Simulation summary

Crystal & Symmetry & Method & Calculated G0W0+SOC direct band gap [eV] & Calculated direct QP gap minus fundamental QP gap (G_0W_0, SOC included) [eV] \\
\hline
P₂Ra₂S₆ & R3̄m, #166 & G₀W₀@r2SCAN (with r2SCAN's spin-orbit coupling added) & 4.12 & 0.03 \\
TlSeH & I4/m & G₀W₀@r2SCAN (with r2SCAN's spin-orbit coupling added) & 1.39 & 0.02 \\
Y2Te5O13 & P-1 & G₀W₀@r2SCAN (with r2SCAN's spin-orbit coupling added) & 4.92 & 0.08 \\
F₂K & I4/mmm, #139 & G₀W₀@r2SCAN (without spin-orbit coupling, for such light atoms) & 4.47 & 0.09 \\
KIBr2Cl2 & I4cm & G₀W₀@r2SCAN (with r2SCAN's spin-orbit coupling added) & 3.94 & 0.01 \\
CdO₆TeZn₂ & R3, #146 & G₀W₀@r2SCAN (with r2SCAN's spin-orbit coupling added) & 3.25 & 0.04 \\
Ga₂H₂KTe & Cm, #8 & G₀W₀@r2SCAN (with r2SCAN's spin-orbit coupling added) & 2.01 & 0.00 \\
Tl4CdBr6 & Im-3m & G₀W₀@r2SCAN (with r2SCAN's spin-orbit coupling added) & 4.11 & 0.00 \\
InNaS₂ & I4̄2d, #122 & G₀W₀@r2SCAN (with r2SCAN's spin-orbit coupling added) & 3.65 & 0.00 \\
BrH₃I₂Sr₃ & Pmm2, #25 & G₀W₀@r2SCAN (with r2SCAN's spin-orbit coupling added) & 5.44 & 0.11 \\
Cl₂Hg₃O₂ & P2₁/c, #14 & G₀W₀@r2SCAN (with r2SCAN's spin-orbit coupling added) & 1.37 & 0.03 \\
Cl₁₀NRb₃Ta₂ & I4/mmm, #139 & G₀W₀@r2SCAN (with r2SCAN's spin-orbit coupling added) & 5.01 & 0.02 \\
Ga₂H₂SbSr & Cm, #8 & G₀W₀@r2SCAN (with r2SCAN's spin-orbit coupling added) & 1.31 & 0.00 \\
SrBiO2Br & Cmcm & G₀W₀@r2SCAN (with r2SCAN's spin-orbit coupling added) & 4.81 & 0.06 \\
AuCsS & Cmcm, #63 & G₀W₀@r2SCAN (with r2SCAN's spin-orbit coupling added) & 3.50 & 0.24 \\
BN & P6̄m2, #187 & G₀W₀@r2SCAN (without spin-orbit coupling, for such light atoms) & 6.70 & 0.61 \\
CsH₃Zn & Immm, #71 & G₀W₀@r2SCAN (with r2SCAN's spin-orbit coupling added) & 6.61 & 0.26 \\
ordered HgI₁.₅Br₀.₅ & Cm, #8 & G₀W₀@r2SCAN (with r2SCAN's spin-orbit coupling added) & 3.18 & 0.12 \\
Sr2Sb2O2Se3 & C2/m & G₀W₀@r2SCAN (with r2SCAN's spin-orbit coupling added) & 1.52 & 0.09 \\
orthorhombic Bi₂O₅Si & Cmc2₁, #36 & G₀W₀@r2SCAN (with r2SCAN's spin-orbit coupling added) & 4.23 & 0.04 \\
AsCdI₂La & R3m, #160 & G₀W₀@r2SCAN (with r2SCAN's spin-orbit coupling added) & 2.42 & 0.63 \\
cubic ITl & - & G₀W₀@r2SCAN (with r2SCAN's spin-orbit coupling added) & 2.82 & 0.84 \\
BiKO₂ & R3̄m, #166 & G₀W₀@r2SCAN (with r2SCAN's spin-orbit coupling added) & 2.66 & 0.92 \\
Na₂O₆TeZr & P2₁/c, #14 & G₀W₀@r2SCAN (with r2SCAN's spin-orbit coupling added) & 5.43 & 0.00 \\
Cl₂Se₃Tl₂ & C2, #5 & G₀W₀@r2SCAN (with r2SCAN's spin-orbit coupling added) & 2.89 & 0.09 \\
GeNa₂O₄Zn & Pc, #7 & G₀W₀@r2SCAN (with r2SCAN's spin-orbit coupling added) & 5.74 & 0.07 \\
LiSbS2 & R-3 & G₀W₀@r2SCAN (with r2SCAN's spin-orbit coupling added) & 2.69 & 0.39 \\
Cs2Sn2O3 & I213 & G₀W₀@r2SCAN (with r2SCAN's spin-orbit coupling added) & 2.81 & 0.00 \\
Na4BaP2 & R-3m & G₀W₀@r2SCAN (with r2SCAN's spin-orbit coupling added) & 1.97 & 0.00 \\
H₆Pb₂Ru & Fm3̄m, #225 & G₀W₀@r2SCAN (with r2SCAN's spin-orbit coupling added) & 2.15 & 0.18 \\
Se₃Si₄ & R3̄, #148 & G₀W₀@r2SCAN (with r2SCAN's spin-orbit coupling added) & 2.16 & 0.08 \\
Mg2HgTe3 & Imm2 & G₀W₀@r2SCAN (with r2SCAN's spin-orbit coupling added) & 2.25 & 0.00 \\